Calculated properties

monolayer WSTe stacked on monolayer PtS2; r2SCAN+rVV10 with HSE06 band edges (remark: unreliable, as it has next to no gap; this method failed a lab check: barrier for holes); hole barrier from the lower sheet into the upper: -2.120 eV
film of largely disordered Ru3Pb on HfO2, with 2 interfacial O atoms per nm²; DFT-r2SCAN (remark: a learned potential made the glass; this method failed its lab check); effective work function: 4.776 eV
InP(111)B on an InSe(0001) [P63/mmc] substrate; r2SCAN+rVV10 with HSE06 band edges; valence offset (film less substrate): 1.10 eV; conduction offset (film less substrate): 1.36 eV
Cr(110)/Si2N2O(110); r2SCAN+rVV10 with HSE06 band edges (remark: this method failed a lab check: a barrier's change between two metals on one substrate); electron barrier: 3.78 eV; hole barrier: 2.87 eV
Bi-doped Ti5Si3(0001)/Si(111) interface (Bi on Si site), at a coverage of 1.95 × 10¹⁴ atoms cm⁻²; DFT-HSE06 (remark: a nearly equal site gives another shift; this method puts another site lower; an idealized interface; the same calculation in r2SCAN failed its lab check); shift of the electron barrier (doped less clean): -0.27 eV
Pnma Sb2S3(100) on P-421m BaTe3(001); r2SCAN+rVV10 with HSE06 band edges; valence offset (film less substrate): 0.21 eV; conduction offset (film less substrate): 0.61 eV
Rb2S(110)/BaO2(001); r2SCAN+rVV10; work of separation: 0.43 J/m²; shortest distance across: 2.66 Å; interface dipole: -0.29 eV
RbHoO2(10-14) on a CaZnF4(112) substrate; r2SCAN+rVV10 with HSE06 band edges (remark: 4f levels left out); valence offset (film less substrate): 3.21 eV; conduction offset (film less substrate): 0.45 eV
NbCrN on InP(110); r2SCAN with HSE06 band edges (remark: this method failed its lab check); electron barrier: 0.44 eV; hole barrier: 0.90 eV
Ge-doped TiSi(001)/Si(111) interface (Ge on Si site), at a coverage of 1.95 × 10¹⁴ atoms cm⁻²; DFT-HSE06 (remark: the contact is strongly strained; an idealized interface; the same calculation in r2SCAN failed its lab check); segregation energy (from the interior of Si): -0.09 eV; segregation energy (from the interior of TiSi): -0.31 eV; partition energy (inside TiSi less inside Si): 0.22 eV
LaOCl(001)/Cu3Au(111) interface; r2SCAN+rVV10 (remark: this method failed a lab check: a work of adhesion's change between two substrates); work of separation: 0.43 J/m²; work of adhesion (at most twice the metal's surface energy): 0.43 J/m²; contact angle: 137 degrees
cubic CdSe(110)/BaCu4S3(010); r2SCAN+rVV10; work of separation: 0.41 J/m²; shortest distance across: 2.85 Å; interface dipole: 1.71 eV